Computed values

With r2SCAN meta-GGA, we obtain for InAl2SnS6 (C2/c) a mean atoms-in-molecules (AIM) basin volume for In of 15.5 Å^3, a mean atoms-in-molecules (AIM) basin volume for Al of 5.3 Å^3, a mean atoms-in-molecules (AIM) basin volume for Sn of 17.8 Å^3 and a mean atoms-in-molecules (AIM) basin volume for S of 29.5 Å^3.

With r2SCAN meta-GGA, we obtain for MnPd4Cu2Te (R-3m) a mean atoms-in-molecules (AIM) basin volume for Mn of 11.0 Å^3, a mean atoms-in-molecules (AIM) basin volume for Pd of 16.8 Å^3, a mean atoms-in-molecules (AIM) basin volume for Cu of 12.1 Å^3 and a mean atoms-in-molecules (AIM) basin volume for Te of 19.6 Å^3.

Calculations on Ba3Ta2O7 (Cmmm) with r2SCAN+rVV10 yield a mean atoms-in-molecules (AIM) basin volume for Ba of 34.2 Å^3, a mean atoms-in-molecules (AIM) basin volume for Ta of 9.4 Å^3 and a mean atoms-in-molecules (AIM) basin volume for O of 14.0 Å^3.

With r2SCAN+rVV10, we obtain for AgB2AsO6 (C2/c) a mean atoms-in-molecules (AIM) basin volume for Ag of 17.7 Å^3, a mean atoms-in-molecules (AIM) basin volume for B of 1.4 Å^3, a mean atoms-in-molecules (AIM) basin volume for As of 7.7 Å^3 and a mean atoms-in-molecules (AIM) basin volume for O of 14.7 Å^3.

With r2SCAN meta-GGA, we obtain for NbPt9Cu2 (P4/mmm) a mean atoms-in-molecules (AIM) basin volume for Nb of 11.2 Å^3, a mean atoms-in-molecules (AIM) basin volume for Pt of 16.3 Å^3 and a mean atoms-in-molecules (AIM) basin volume for Cu of 10.1 Å^3.

With r2SCAN+rVV10, we obtain for La8Sn3Te4S (R-3m) a mean atoms-in-molecules (AIM) basin volume for La of 24.8 Å^3, a mean atoms-in-molecules (AIM) basin volume for Sn of 43.7 Å^3, a mean atoms-in-molecules (AIM) basin volume for Te of 43.6 Å^3 and a mean atoms-in-molecules (AIM) basin volume for S of 33.2 Å^3.

Calculations on Ti5Os4Be (P4/mmm) with r2SCAN meta-GGA yield a mean atoms-in-molecules (AIM) basin volume for Ti of 9.2 Å^3, a mean atoms-in-molecules (AIM) basin volume for Os of 21.3 Å^3 and a mean atoms-in-molecules (AIM) basin volume for Be of 11.6 Å^3.

Calculations on C11H16Cu3N6OS3 (P-1) with r2SCAN+rVV10 yield a mean atoms-in-molecules (AIM) basin volume for Cu of 13.4 Å^3, a mean atoms-in-molecules (AIM) basin volume for C of 9.1 Å^3, a mean atoms-in-molecules (AIM) basin volume for O of 13.6 Å^3, a mean atoms-in-molecules (AIM) basin volume for N of 14.5 Å^3, a mean atoms-in-molecules (AIM) basin volume for H of 6.6 Å^3 and a mean atoms-in-molecules (AIM) basin volume for S of 27.2 Å^3.

Calculations on La2Pt4Zn3In (P-4m2) with r2SCAN meta-GGA yield a mean atoms-in-molecules (AIM) basin volume for La of 21.4 Å^3, a mean atoms-in-molecules (AIM) basin volume for Pt of 24.4 Å^3, a mean atoms-in-molecules (AIM) basin volume for Zn of 13.6 Å^3 and a mean atoms-in-molecules (AIM) basin volume for In of 18.7 Å^3.

With r2SCAN meta-GGA, we obtain for PtGaSb (F-43m) a mean atoms-in-molecules (AIM) basin volume for Pt of 23.4 Å^3, a mean atoms-in-molecules (AIM) basin volume for Ga of 15.4 Å^3 and a mean atoms-in-molecules (AIM) basin volume for Sb of 22.5 Å^3.

With r2SCAN meta-GGA, we obtain for Ca2PdZn4Ga3 (P-4m2) a mean atoms-in-molecules (AIM) basin volume for Ca of 14.4 Å^3, a mean atoms-in-molecules (AIM) basin volume for Pd of 22.6 Å^3, a mean atoms-in-molecules (AIM) basin volume for Zn of 18.0 Å^3 and a mean atoms-in-molecules (AIM) basin volume for Ga of 21.4 Å^3.

With r2SCAN meta-GGA, we obtain for Y2ScAl3 (P4/mmm) a mean atoms-in-molecules (AIM) basin volume for Y of 17.7 Å^3, a mean atoms-in-molecules (AIM) basin volume for Sc of 12.9 Å^3 and a mean atoms-in-molecules (AIM) basin volume for Al of 27.9 Å^3.

Calculations on Rb4RhSbCl12 (P4/mmm) with r2SCAN+rVV10 yield a mean atoms-in-molecules (AIM) basin volume for Rb of 26.7 Å^3, a mean atoms-in-molecules (AIM) basin volume for Rh of 13.2 Å^3, a mean atoms-in-molecules (AIM) basin volume for Sb of 12.2 Å^3 and a mean atoms-in-molecules (AIM) basin volume for Cl of 29.4 Å^3.

With r2SCAN meta-GGA, we obtain for Ta8NbMo2 (C2/m) a mean atoms-in-molecules (AIM) basin volume for Ta of 17.4 Å^3, a mean atoms-in-molecules (AIM) basin volume for Nb of 16.7 Å^3 and a mean atoms-in-molecules (AIM) basin volume for Mo of 18.3 Å^3.

With r2SCAN meta-GGA, we obtain for MnAlPa2O8 (C2/m) a mean atoms-in-molecules (AIM) basin volume for Mn of 9.4 Å^3, a mean atoms-in-molecules (AIM) basin volume for Al of 3.7 Å^3, a mean atoms-in-molecules (AIM) basin volume for Pa of 15.5 Å^3 and a mean atoms-in-molecules (AIM) basin volume for O of 13.5 Å^3.

Calculations on Nb3SeBr7 (P3m1) with r2SCAN+rVV10 yield a mean atoms-in-molecules (AIM) basin volume for Nb of 14.1 Å^3, a mean atoms-in-molecules (AIM) basin volume for Se of 27.6 Å^3 and a mean atoms-in-molecules (AIM) basin volume for Br of 30.5 Å^3.

With r2SCAN+rVV10, we obtain for La3Au3Sb4 (I-43d) a mean atoms-in-molecules (AIM) basin volume for La of 22.0 Å^3, a mean atoms-in-molecules (AIM) basin volume for Au of 24.7 Å^3 and a mean atoms-in-molecules (AIM) basin volume for Sb of 30.4 Å^3.

With r2SCAN meta-GGA, we obtain for Hf2ZrZn (P2/m) a mean atoms-in-molecules (AIM) basin volume for Hf of 21.8 Å^3, a mean atoms-in-molecules (AIM) basin volume for Zr of 17.9 Å^3 and a mean atoms-in-molecules (AIM) basin volume for Zn of 20.2 Å^3.

With r2SCAN meta-GGA, we obtain for Nd4Ga2O9 (P21/c) a mean atoms-in-molecules (AIM) basin volume for Nd of 17.2 Å^3, a mean atoms-in-molecules (AIM) basin volume for Ga of 9.8 Å^3 and a mean atoms-in-molecules (AIM) basin volume for O of 16.2 Å^3.

Calculations on PbTh(PO4)2 (P-1) with r2SCAN meta-GGA yield a mean atoms-in-molecules (AIM) basin volume for Pb of 19.4 Å^3, a mean atoms-in-molecules (AIM) basin volume for Th of 17.0 Å^3, a mean atoms-in-molecules (AIM) basin volume for P of 2.8 Å^3 and a mean atoms-in-molecules (AIM) basin volume for O of 13.9 Å^3.

With r2SCAN meta-GGA, we obtain for Y4NSeS2 (P2/m) a mean atoms-in-molecules (AIM) basin volume for Y of 15.1 Å^3, a mean atoms-in-molecules (AIM) basin volume for N of 18.5 Å^3, a mean atoms-in-molecules (AIM) basin volume for Se of 28.7 Å^3 and a mean atoms-in-molecules (AIM) basin volume for S of 27.4 Å^3.

Calculations on Ag2PF6 (C2/c) with r2SCAN meta-GGA yield a mean atoms-in-molecules (AIM) basin volume for Ag of 21.1 Å^3, a mean atoms-in-molecules (AIM) basin volume for P of 2.1 Å^3 and a mean atoms-in-molecules (AIM) basin volume for F of 12.9 Å^3.

With r2SCAN+rVV10, we obtain for SrAcAlS4 (P21/m) a mean atoms-in-molecules (AIM) basin volume for Sr of 19.4 Å^3, a mean atoms-in-molecules (AIM) basin volume for Al of 4.8 Å^3, a mean atoms-in-molecules (AIM) basin volume for Ac of 23.9 Å^3 and a mean atoms-in-molecules (AIM) basin volume for S of 32.0 Å^3.

Calculations on Ac2CoRhO6 (P2_1/c) with r2SCAN+U yield a mean atoms-in-molecules (AIM) basin volume for Co of 8.3 Å^3, a mean atoms-in-molecules (AIM) basin volume for Rh of 10.6 Å^3, a mean atoms-in-molecules (AIM) basin volume for Ac of 20.0 Å^3 and a mean atoms-in-molecules (AIM) basin volume for O of 11.7 Å^3.

With r2SCAN meta-GGA, we obtain for δ-diyttrium trisulfide a mean atoms-in-molecules (AIM) basin volume for Y of 14.6 Å^3 and a mean atoms-in-molecules (AIM) basin volume for S of 30.1 Å^3.

With r2SCAN meta-GGA, we obtain for Mn3Sn2 (R-3m) a mean atoms-in-molecules (AIM) basin volume for Mn of 14.0 Å^3 and a mean atoms-in-molecules (AIM) basin volume for Sn of 26.1 Å^3.

With r2SCAN meta-GGA, we obtain for beta-BIBO (P2_1/c) a mean atoms-in-molecules (AIM) basin volume for Bi of 18.3 Å^3, a mean atoms-in-molecules (AIM) basin volume for B of 1.3 Å^3 and a mean atoms-in-molecules (AIM) basin volume for O of 13.6 Å^3.

With r2SCAN meta-GGA, we obtain for PdIn6Ge2 (P-62m) a mean atoms-in-molecules (AIM) basin volume for Pd of 21.4 Å^3, a mean atoms-in-molecules (AIM) basin volume for In of 22.4 Å^3 and a mean atoms-in-molecules (AIM) basin volume for Ge of 24.2 Å^3.

With r2SCAN meta-GGA, we obtain for MgAg2Au2Ga (Pmc2_1) a mean atoms-in-molecules (AIM) basin volume for Mg of 5.9 Å^3, a mean atoms-in-molecules (AIM) basin volume for Ag of 17.7 Å^3, a mean atoms-in-molecules (AIM) basin volume for Au of 24.9 Å^3 and a mean atoms-in-molecules (AIM) basin volume for Ga of 14.4 Å^3.

With r2SCAN+rVV10, we obtain for Rb3PrTm2Se6 (C2/m) a mean atoms-in-molecules (AIM) basin volume for Rb of 28.1 Å^3, a mean atoms-in-molecules (AIM) basin volume for Pr of 20.6 Å^3, a mean atoms-in-molecules (AIM) basin volume for Tm of 15.5 Å^3 and a mean atoms-in-molecules (AIM) basin volume for Se of 38.1 Å^3.

With r2SCAN meta-GGA, we obtain for La2Au4InSi3 (P-4m2) a mean atoms-in-molecules (AIM) basin volume for La of 21.8 Å^3, a mean atoms-in-molecules (AIM) basin volume for Au of 23.9 Å^3, a mean atoms-in-molecules (AIM) basin volume for In of 19.0 Å^3 and a mean atoms-in-molecules (AIM) basin volume for Si of 16.5 Å^3.

With r2SCAN+rVV10, we obtain for Ba2MnPt3Sb4 (P-4m2) a mean atoms-in-molecules (AIM) basin volume for Ba of 25.4 Å^3, a mean atoms-in-molecules (AIM) basin volume for Mn of 15.6 Å^3, a mean atoms-in-molecules (AIM) basin volume for Pt of 25.7 Å^3 and a mean atoms-in-molecules (AIM) basin volume for Sb of 24.9 Å^3.